Compound, Case, Theory, Wiberg bond index of the Si–H bond to the leaving group, IAO partial charge of the central Si [e], Leaving-hydrogen IAO charge [e]
second transition state in the aqueous oxidation of the Si-H bond of SiH2(OH)-H by H2O2, "3 further explicit waters, etchant at 1 mol/L, multistep oxidation; at this point: H-O forms, Si-H breaks, O-O breaks and H transfer", ωB97M-V/SMD//B3LYP-D4, 0.67, 1.08, -0.21
second transition state in the aqueous oxidation of the Si-H bond of Si(SiH3)(OH)2-H (a cluster model of silicon) by H2O2 with NH3, "3 further explicit waters, etchant at 1 mol/L, its parts already together, multistep oxidation; at this point: H-O forms, Si-H breaks, O-O breaks and H transfer", ωB97M-V/SMD//B3LYP-D4, 0.51, 1.35, -0.20